Simulation summary

PBEsol + Boltzmann transport with a constant mean free path run on L21 InZrNi₂, geometry optimized at the r²SCAN level (remark: not checked against measurements) finished: orbital MR (B ⊥ I, Bλ = 100 T nm, three-axis average) = 1.6 %, orbital MR (B ⊥ I, Bλ = 1000 T nm, three-axis average) = 44 %, longitudinal orbital magnetoresistance Δρ/ρ at Bℓ = 100 T nm, averaged over three axes = 1.1 %, longitudinal orbital magnetoresistance Δρ/ρ at Bℓ = 1000 T nm, averaged over three axes = 18 %
HSE06 run on monoclinic ZnGaInO₄ in P2/m, Al_Zn–V_Zn complex, ordered cations, ground-state configuration in each charge state (remark: not checked against measurements) finished: formation energy change ΔE_form at the VBM for defect charge -1 and a -1.5% hydrostatic change in cell volume = -126 meV, formation energy change ΔE_form at the VBM for defect charge -1 and a +1.5% hydrostatic change in cell volume = 104 meV, E_form(ε_biax = -2%) − E_form(ε_biax = 0), (001) plane, q = -1, EF = EV = -12 meV, E_form(ε_biax = +2%) − E_form(ε_biax = 0), (001) plane, q = -1, EF = EV = -44 meV, formation energy relative to the unstrained crystal at -1% strain under [100] uniaxial stress, charge -1, Fermi energy at the valence band edge = -7 meV, formation energy relative to the unstrained crystal at +1% strain under [100] uniaxial stress, charge -1, Fermi energy at the valence band edge = 4 meV
rev-vdW-DF2 on r2SCAN+rVV10 geometries run on regular-density glassy SiO₂ (structure created by bond switching), one CH4 molecule, lowest-energy interstitial site of one cell, centre 3.34 Å from the nearest pristine host atom, shortest contact with the host H···O 2.93 Å (remark: not checked against measurements; the glass is a bond-switching model) finished: solution energy (relative to the free gas, negative if bound) = -0.30 eV
r2SCAN+rVV10 run on hydrogenated amorphous carbon (a-C:H) with 36% H (modelled as C96H54), one CO2 molecule, at one cell's bottleneck, in a ring of 24 C atoms, centred 2.03 Å from the nearest atom of the undisturbed glass, closest contact O to H 1.91 Å (remark: not checked against measurements; the glass is a bond-switching model; for the intact gas, which may also react with the glass) finished: permeation barrier (highest point on the lowest-barrier path through the glass, relative to the free gas) = 0.85 eV, ETS − E_min for diffusion (TS: highest point of the easiest path through the glass, min: lowest-energy site) = 1.36 eV, permeation-barrier zero-point correction ΔE_ZPE = 0.04 eV
r2SCAN molecular dynamics run on initially clean W(110) surface with H at a coverage of 14.2 × 10¹⁴ cm⁻², recoil ejection of W from the surface, kick along the outward normal to the W atom, which has 10 W-W and 3 W-H bonds to the surface and lies 1.10 Å below the highest atom, 0.85 nm² cell at 0 K, one trajectory after a recoil of 11.39 eV finished: restoring force on W at 16.19 fs = 3.72 eV/Å, restoring force on W at 31.59 fs = 3.48 eV/Å, restoring force on W at 48.99 fs = 3.61 eV/Å, restoring force on W at 69.98 fs = 3.94 eV/Å, restoring force on W at 96.1 fs = 2.90 eV/Å, restoring force on W at 129.1 fs = 1.89 eV/Å
r2SCAN run on alpha-MoSi2 in I4/mmm, Ge on Si's site (remark: not checked against measurements) finished: minimum principal component of the elastic dipole tensor (positive = expansive) = 3.1 eV, median of the three elastic dipole tensor eigenvalues (positive when the crystal tends to expand) = 3.1 eV, largest eigenvalue of the defect force-dipole tensor (positive when the defect expands the lattice) = 3.9 eV
r2SCAN+rVV10 run on 4H phase of BaSnO₃, P31c structure at its equilibrium lattice parameters (remark: not checked against measurements; the 4H hexagonal cell's phonons weren't tested) finished: average Ba bond length = 2.961 Å, effective coordination number (ECoN) of Ba = 11.1, average Sn bond length = 2.062 Å, effective coordination number (ECoN) of Sn = 5.9
PBE0-D3(BJ) on r2SCAN+rVV10 geometries run on organosilicate glass (SiCOH) with CH2 as a quarter of its bridges (modelled as Si32C16O48H32), reaction Si-C + HF → Si-F + H-C of one molecule with one Si-C bond, at one 1.85 Å bond picked as typical, with the attacked Si bonded to 2 O and 2 C, and the leaving C to 2 H and 2 Si at angles of 105°, 109° and 118° to the bond (remark: the glass is a bond-switching model) finished: computed electronic gap of the cell at k = 0 before the gas molecule enters = 7.01 eV, computed Γ-point band gap of the supercell in the pre-reaction complex = 7.03 eV, computed HOMO–LUMO gap of the transition-state cell at Γ = 7.02 eV, computed Eg (supercell, Γ, product state) = 6.93 eV
RPBE run on Ta in Im-3m, in shear on (123) along [11-1], other stresses relaxed (remark: not checked against measurements; the structure may change to another form before the highest stress; the functionals may not fail in the same way) finished: critical engineering shear strain at the stress peak = 23.4 %
optB88-vdW//rev-vdW-DF2 run on CH₃C-covered Ir(211), periodic surface cell of 1.09 square nanometres finished: average formation energy per adsorbed species at 8.2 per square nanometre, relative to CH₄ and H₂ in the gas phase = 1.08 eV, average formation energy per adsorbed species at 9.1 per square nanometre, relative to CH₄ and H₂ in the gas phase = 1.23 eV, average formation energy per adsorbed species at 11.0 per square nanometre, relative to CH₄ and H₂ in the gas phase = 1.55 eV
vdW-DF2 run on HI adsorbed on bare Mo(110), coverage 0.89 per nm², reacted: split into I (on Mo) and H (on Mo), 1 I-H bond opened (remark: the same calculation in r2SCAN+rVV10 missed its lab check; other products may be lower) finished: reactive adsorption energy relative to the gas-phase molecule (negative = exothermic) = -2.75 eV
ωB97M-V//ωB97X-D3(BJ) run on the gas-phase dissociation MoCl3I⁻ → MoCl3 + I⁻ (remark: not checked against measurements) finished: E_diss at 0 K = 2.02 eV